At the r2SCAN+U level, MgNb7V7AsO32 in P1, No. 1 shows an energy relative to competing phases of 54 meV per atom.

At the the study of doping limits (r2SCAN, against HSE06's band edges) level, Cu2CdAl3PS5 in P-4 shows a p-type Fermi-level pinning energy above the valence-band maximum of 1.12 eV, an n-type doping limit below the CBM of 1.08 eV and a lesser of the p-type doping limit above E_V and the n-type doping limit below E_C of 1.08 eV.

According to hybrid DFT (HSE06), wurtzite-derived zinc silicon nitride has a calculated bandgap of 4.8 eV.

According to DFT (r2SCAN), TiTa2W5Hg in Cmcm, No. 63 has a density of 16.48 g/cc, an energy relative to competing phases of 38 meV per atom, an E_coh of 6.84 eV per atom and a D(E_F) of 0.52 per eV per atom.

At the r2SCAN+rVV10 level, the LiMg3IrPtGa2(0001) surface in P-3m1, No. 164 shows an electron work function of 2.9 eV.

At the DFT (r2SCAN) level, TlTi5O4Te2 in P4/mmm shows a density of 6.16 g/cc, an energy relative to competing phases of 34 meV per atom, an E_coh of 5.51 eV per atom and a D(E_F) of 0.52 per eV per atom.

At the DFT (r2SCAN) level, the hydrogen interstitial (H_i) in Ni8RuPt7 in P4/mmm, No. 123 shows a Δμ_tot of the cell upon incorporation of a single H atom of -1.01 μ_B.

At the r2SCAN+rVV10, with faces that a learned potential relaxed and DFT didn't level, NaLiLa6Co4Zn2B4 in P4mm, No. 99 shows a formation energy of a 5 nm nanoparticle from MLIP-relaxed slabs (no DFT relaxation) of -0.163 eV per atom.

At the DFT (r2SCAN) level, the Co2Ni5Ga4Sb4(01-111) surface in R-3m, No. 166 (remark: on (0 1 −1 11), next to Co) shows a ΔE‡_diss from CH4(g) (r²SCAN) of 0.58 eV, a TS energy for CH4 bond scission calculated with the r2SCAN meta-GGA of 0.58 eV and a DFT-r2SCAN energy of side-by-side CH4 dissociation products of 0.33 eV.

At the r2SCANh level, Ga2Si2O7 in P21/c, No. 14 shows a calculated E_g (direct) of 5.28 eV, a density of 4.32 g/cc and an energy relative to competing phases of 48 meV per atom.

At the r2SCAN+U, scaled to measurement level, Mg3ZnO4 in I4/mmm, No. 139 shows a r2SCAN+U-derived photon energy of Mn(II) emission of 1.67 eV.

According to the study of a defect (r2SCAN, along one configuration coordinate), phosphorus incorporated on the sulfur sublattice (P_S) in Li2AgGaSiS5 in P21, No. 4 has a RT width of the acceptor PL band of 0.37 eV and a total Huang-Rhys (HR) factor of the defect centre of 10.0.